First-principles data

- beryllium aluminate [Pnma, #62]: HSE06 strength of the strongest infrared line in HSE06 701 km/mol per formula unit, strength per volume of all the infrared lines in HSE06 100.19 km/mol per Å³, share of the strongest infrared line in the strength of all, in HSE06 12 %, highest vibration at Γ, without the longitudinal shift, in HSE06 975 cm⁻¹